Formula  System  Method  Remark  Shortest bond from adsorbate N to surface Hf [Å]  Shortest bond from adsorbate N to surface O [Å]
atomic N on OH-terminated amorphous HfO<sub>2</sub> (6.7 OH nm⁻²)  θ = 0.84 nm⁻²  r²SCAN+rVV10  one small patch, and a learned potential made the glass; a bond of the surface opens  2.19  1.36